Computed values

Q: What does r2SCAN give for MoSr2BaSe6 in P2?
A: The calculated least direct gap is 0.89 eV.

Q: What does r2SCAN+U give for ordered Mg0.5Zn0.5Fe2O4 in R3m?
A: The density is 4.92 g/cm³ and the energy above competing phases is 7 meV/atom.